Simulation summary

compound & symmetry & case & functional & remark & result \\
\hline
4H-SiC & P63mc & Be on Si's site next to Ti on Si's site, 4H polytype, charge -2, on the Si site with 4 C at 1.89 to 1.90 Å and the Si site with 4 C at 1.88 to 1.89 Å, atom: C with 2 Si at 1.81 Å, 1 Be at 1.91 Å and 1 Ti at 1.93 Å, 1.9 Å from the defect & r²SCAN & - & C Bader charge q (ground state) -2.43 e; change in C Bader charge relative to the perfect crystal 0.30 e \\
Ge(100)-(2×1), with one OH and one H on each dimer, and every OH on the same side of the row & - & C atom (in C9H17N2Zr; bonded to H, 2 C and Zr; one of 5 alike) of the adsorbed product of the step O-H* + ZrCp(NMe2)3 → O-Zr(C5H5)(NMe2)2* + HNMe2, coverage 0.78 per nm² & r2SCAN on r2SCAN+rVV10 geometries & the product may have lower forms & ground-state q_Bader(C) -0.22 e; atoms-in-molecules (AIM) charge on C with the core vacancy present and its charge counted -1.27 e; change in adsorbate Bader electron population from the ground state to the core-hole state (overestimates electron transfer) 0.14; peak-to-peak variation of the initial-state carbon 1s shift among like atoms 0.21 eV \\